DFT results

* delafossite PdCoO2 (R-3m), Nb substituting for Co, 25% Nb: WC (remark: doubtful: the smearing may have much effect on the result) net magnetic moment of the simulation cell (spin only) 0.000 μ_B, largest single-site spin moment (m_max) 0.000 μ_B
* Cu3AlGa2Te6 (P31m): DFT-r2SCAN E_f -0.29 eV atom⁻¹
* TiVRhGa (F-43m), Cu substituting for Rh, 1 in 8: SevenNet-0 (machine-learned potential) ΔE_sub 1.73 eV
* ZrTi4Fe5 (P4/mmm), (110) surface, 6.3 Å film: DFT-r2SCAN (remark: doubtful) average distance from each atom to its closest neighbor 2.560 Å, distance between the top and bottom atomic planes of the slab 4.941 Å, minimum interatomic distance 2.527 Å
* LaAgZn2 (No. 225), Al atom occupying a Zn lattice site (Al_Zn), 1 in 16: DFT-PBEsol density of states N(E) averaged over approximately EF ± 0.4 eV 0.431 states/eV per atom
* Hf3Cu4Si4 (No. 12): SG4 density of states N(E) averaged over approximately EF ± 0.4 eV 0.393 states/eV per atom
* BaPb2C2O6F2 (No. 166), In atom occupying a Pb lattice site (In_Pb), 1 in 8: r2SCAN+rVV10 (remark: doubtful: it includes the strain energy of another functional's geometry) ΔE_sub 1.03 eV
* OsSbTe (P21/c), (001) surface, 9.2 Å film: DFT-PBEsol WF 4.67 eV